Calculated properties

With transition-state theory on ωB97M-V//r2SCAN+rVV10, we obtain for Mo(CO)6 adsorbed on a full inhibitor layer of trimethoxy(phenyl)silane (bound by SiPh(OMe)3 + H* → SiC8H11O2* + CH4O; 2.1 per nm²), less one molecule per cell, on amorphous SiO₂ with 4.1 OH/nm² (lateral cell area: 1.45 nm²) (remark: not checked against measurements; one patch of a glass that a learned potential made; the reference layer relaxed to a lower form; the slab has a lower form; with estimated vibrations) a molecular desorption activation energy from the local Arrhenius slope at 250 °C of 0.65 eV, a log10 of the rate constant for non-dissociative desorption in s⁻¹ at 150 °C of 8.7, a log10 of the rate constant for non-dissociative desorption in s⁻¹ at 250 °C of 10.2 and a log10 of the rate constant for non-dissociative desorption in s⁻¹ at 350 °C of 11.2.